Within optB86b-vdW, PbWF6 (lead tungsten fluoride) (space group R-3) is found to have a density of states within about 0.2 eV of the Fermi energy of 1.822 states/eV per atom.
intermetallic CoGa2 (space group P4/mmm) (+2% biaxial strain in the (110) plane) was studied in r²SCAN, where its density of states within about 0.2 eV of the Fermi energy equals 0.519 states/eV per atom, its mean Fermi velocity ⟨vF⟩ equals 5.431 10⁵ m/s, its free-carrier plasma energy averaged over all directions equals 5.811 eV, its direction-averaged resistivity scaling figure of merit (ρ0λ) equals 9.582 10⁻¹⁶ Ω m², its energy difference ΔE with respect to the unstrained lattice equals 8.622 meV atom⁻¹ and its mean in-plane stress σ∥ (positive = tensile) equals 4.628 GPa.
Pb4SiGe3 (space group Pmm2) was studied in SOGGA (remark: doubtful: it relaxed to a cell whose proportions differ from the given one's by over 8%), where its density of states within about 0.2 eV of the Fermi energy equals 0.439 states/eV per atom.
Within GGA-PBEsol, Cd4SnS3Se2 (space group Imm2) is found to have a density of states within about 0.2 eV of the Fermi energy of 0.136 states/eV per atom, a GH of 32.74 GPa, a Young's modulus (Voigt–Reuss–Hill average) of 85.45 GPa, a VRH Poisson's ratio of 0.305, a longitudinal sound velocity vl (polycrystalline) of 4.275 km/s and a transverse acoustic velocity vT in polycrystalline form of 2.264 km/s.
intermetallic Pd2AuIn4 (space group C2/m) (+4.5% shear strain between [010] and [001]) was studied in GGA-PBEsol, where its density of states within about 0.2 eV of the Fermi energy equals 0.399 states/eV per atom, its energy difference ΔE with respect to the unstrained lattice equals 4.865 meV atom⁻¹ and its tangential stress equals 1.530 GPa.
VCrC (vanadium chromium carbide) (space group P3m1) (on the lattice of HfCrC) was studied in GGA-PBEsol, where its density of states within about 0.2 eV of the Fermi energy equals 0.613 states/eV per atom and its mean Fermi velocity ⟨vF⟩ equals 2.821 10⁵ m/s.
Within BEEF-vdW, YIn2Te2S2 (space group Cm) (on the lattice of ScIn2Te2S2) is found to have a density of states within about 0.2 eV of the Fermi energy of 0.323 states/eV per atom.
Within GGA-PBEsol, SrPbFeBiO6 (space group F-43m) (on the lattice of SrPbFeNbO6) is found to have a density of states within about 0.2 eV of the Fermi energy of 0.375 states/eV per atom, a degree of spin polarisation around EF of -84.47 % and a maximum spin magnetic moment on a single atom of 2.212 μ_B.
Within OFR2, intermetallic Ni5Al3 (space group Cmmm) (+2% biaxial strain in the (010) plane) is found to have a density of states within about 0.2 eV of the Fermi energy of 0.466 states/eV per atom, an energy difference ΔE with respect to the unstrained lattice of 6.186 meV atom⁻¹ and a mean in-plane stress σ∥ (positive = tensile) of 4.416 GPa.
Within GGA-PBEsol, Sc2SeS (space group P6_3/mmc) is found to have a density of states within about 0.2 eV of the Fermi energy of 0.353 states/eV per atom, a GH of 60.33 GPa, a Young's modulus (Voigt–Reuss–Hill average) of 151.1 GPa, a relative energy E_rel (reference: R3m structure) of -33.22 meV atom⁻¹, a VRH Poisson's ratio of 0.253 and a longitudinal sound velocity vl (polycrystalline) of 6.314 km/s.
intermetallic Y2PdSn (space group Amm2) (on the lattice of Y2PdGe) was studied in SCAN, where its density of states within about 0.2 eV of the Fermi energy equals 0.535 states/eV per atom and its mean Fermi velocity ⟨vF⟩ equals 3.508 10⁵ m/s.
Within LDA, PbNb2GaSb2 (lead niobium gallium antimonide) (space group P-4m2) is found to have a density of states within about 0.2 eV of the Fermi energy of 0.390 states/eV per atom.
Within LDA, intermetallic Y2PtCu (space group P4/mmm) is found to have a density of states within about 0.2 eV of the Fermi energy of 0.648 states/eV per atom and a mean Fermi velocity ⟨vF⟩ of 5.768 10⁵ m/s.
Within HSE, intermetallic HfMnAu4 (space group C2/m) is found to have a density of states within about 0.2 eV of the Fermi energy of 0.272 states/eV per atom, a degree of spin polarisation around EF of 15.53 % and a maximum spin magnetic moment on a single atom of 4.546 μ_B.
Within HSE, Sr2Ir3Ge (strontium iridium germanide) (space group R-3m) is found to have a density of states within about 0.2 eV of the Fermi energy of 0.443 states/eV per atom.
Within OFR2, La2Pd2GeAs (space group P-6m2) (at 2 GPa) is found to have a density of states within about 0.2 eV of the Fermi energy of 0.571 states/eV per atom.
Within r²SCAN, intermetallic La2AgMg (space group Amm2) (on the lattice of Sr2AgMg) is found to have a density of states within about 0.2 eV of the Fermi energy of 1.724 states/eV per atom and a mean Fermi velocity ⟨vF⟩ of 1.789 10⁵ m/s.
Within r²SCAN, intermetallic Cd2Ag3 (space group Immm) is found to have a density of states within about 0.2 eV of the Fermi energy of 0.252 states/eV per atom.
Within LDA, BaAlSn (space group P-6m2) is found to have a density of states within about 0.2 eV of the Fermi energy of 0.521 states/eV per atom and a mean Fermi velocity ⟨vF⟩ of 4.784 10⁵ m/s.
Within r2SCAN+SOC, intermetallic CrAl2 (space group P6/mmm) is found to have a density of states within about 0.2 eV of the Fermi energy of 0.614 states/eV per atom.
Within r2SCAN+rVV10, Hf2SbS (space group R3m) is found to have a density of states within about 0.2 eV of the Fermi energy of 0.565 states/eV per atom and a mean Fermi velocity ⟨vF⟩ of 5.233 10⁵ m/s.
intermetallic TaMo4 (space group I4/m) was studied in HSEsol, where its density of states within about 0.2 eV of the Fermi energy equals 0.373 states/eV per atom.
Within MVS, intermetallic W2MoCr (space group Fm-3m) is found to have a density of states within about 0.2 eV of the Fermi energy of 0.430 states/eV per atom and a mean Fermi velocity ⟨vF⟩ of 4.359 10⁵ m/s.
Within LDA, TaO2 (space group P-3m1) is found to have a density of states within about 0.2 eV of the Fermi energy of 0.703 states/eV per atom and a mean Fermi velocity ⟨vF⟩ of 3.134 10⁵ m/s.